Calculated properties

| Formula | Symmetry | System | Theory | Density of states within about 0.2 eV of the Fermi level [states/eV per atom] |
|---|---|---|---|---|
| (110) Ru3V2Zr surface | No. 123 | film thickness 4.2 Å | mBEEF | 0.898 |
| HfSnSe2Te2 | C2/m | (100) surface, 12.5 Å film | PBEsol | 0.388 |
| (101) La3SrZn2 surface | No. 123 | film thickness 14.5 Å | HSEsol | 0.859 |
| Pt5Rh4 | - | (110)-oriented slab, approx. thickness: 12 Å, orientation: {100} (parent cubic basis), substitution: Pd for outermost Pt | LDA | 1.970 |